Computed values

Task: estimate the HSE06 hybrid DFT result for CuPd₂Ni₂ (Cmcm) (remark: doubtful: the cell isn't fully relaxed).
Answer: net spin moment 0.4 μB/atom